formula, symmetry, theory, result
hexagonal chromium aluminum carbide Cr3AlC2, P63/mmc, r²SCAN, volumetric mass density 5.26 g/cm3; decomposition energy (negative if stable) 36 meV atom⁻¹; crystal binding energy relative to isolated atoms 4.94 eV/atom; density of states at the Fermi level 0.59 per eV per atom
monoclinic Fe2Mn2Cd3Li5Rb7Se14, Cm, r2SCAN+rVV10, atomic volume 26 Å³/atom
triclinic scandium oxide Sc3O5, P1, r²SCAN, volumetric mass density 3.65 g/cm3; decomposition energy (negative if stable) 98 meV atom⁻¹; crystal binding energy relative to isolated atoms 6.81 eV/atom
monoclinic FeZnOCl3, P21/c, r2SCAN+U+rVV10, computed band gap E_g 2.4 eV